With HSE06 hybrid DFT, we obtain for a C vacancy near the 4H-SiC/nitrided SiO2 interface, polar faces (1.3 Å into the 4H-SiC from interface 1, the Si face, (0001), of 4H-SiC against nitrided SiO2, at a site bonded to 4 Si) (remark: one site in one model) a total spin moment in charge state -1 of 1 Bohr magnetons, a nearest Si–Si spacing across the vacancy for q = -1 of 2.41 angstrom and a Hirshfeld spin moment of the Si atom carrying the most spin, charge state -1 of 0.24 Bohr magnetons.